DFT results

According to r²SCAN, cubic Ba<sub>2</sub>IrLiO<sub>6</sub> (Fm-3m) has an average volume per atom of 13.2 Å³/atom.

At the HSE level, Ba16PtW7O40 (Cm) shows an average volume per atom of 15.3 Å³/atom.